[RPBE] Ge diffusion along the coincidence interface of Cu(111) with N-terminated WC-type TaN(0001), matched at 4:3 surface cells, rotated by 30°, TaN strained by -0.6% and -0.6% (remark: the same calculation in r2SCAN missed its lab check; an idealized interface): Q along [-101] (formation + migration) = 0.83 eV, Q along [1-21] (formation + migration) = 0.83 eV, activation energy in the easiest direction minus the bulk value = -0.69 eV, Q_gb,min − Q_bulk + E_seg = -0.74 eV
[DFT-r2SCAN] S diffusion in bulk hcp Ru (remark: this method missed its lab check): Q (formation + migration) = 2.99 eV
[DFT-r2SCAN] Al diffusion along the Σ13 (320)[001] symmetric tilt grain boundary in fcc Cu (remark: this method missed its lab check): Q along [001] (formation + migration) = 0.97 eV, Q along [2-30] (formation + migration) = 1.57 eV, activation energy in the easiest direction minus the bulk value = -0.92 eV, Q_gb,min − Q_bulk + E_seg = -1.12 eV
[DFT-r2SCAN] Al diffusion along the bcc-Mo Σ13 (510)[001] symmetrical tilt grain boundary (remark: this method missed its lab check): Q along [001] (formation + migration) = 2.67 eV, Q along [1-50] (formation + migration) = 4.40 eV
[DFT-r2SCAN] Ir migration along the Σ5 (210)[001] symmetric tilt grain boundary in fcc Rh (remark: this method missed its lab check): Q along [001] (formation + migration) = 2.22 eV, Q along [1-20] (formation + migration) = 2.53 eV
[RPBE] In migration along the Σ5 (210)[001] symmetric tilt grain boundary in fcc Ir (remark: the same calculation in r2SCAN missed its lab check): Q along [001] (formation + migration) = 2.82 eV, Q along [1-20] (formation + migration) = 3.09 eV, activation energy in the easiest direction minus the bulk value = -0.85 eV, Q_gb,min − Q_bulk + E_seg = -1.99 eV
[DFT-r2SCAN] O diffusion along the Σ5 (210)[001] symmetric tilt grain boundary in fcc Au (remark: this method missed its lab check): Q along [001] (formation + migration) = 0.28 eV, Q along [1-20] (formation + migration) = 0.39 eV, activation energy in the easiest direction minus the bulk value = -0.29 eV, Q_gb,min − Q_bulk + E_seg = -0.83 eV
[RPBE] diffusion of Mo along a Σ9 (114)[1-10] symmetrical tilt grain boundary in body-centred cubic W (remark: the same calculation in r2SCAN missed its lab check): Q along [1-10] (formation + migration) = 2.62 eV, Q along [22-1] (formation + migration) = 3.25 eV, activation energy in the easiest direction minus the bulk value = -2.20 eV, Q_gb,min − Q_bulk + E_seg = -2.38 eV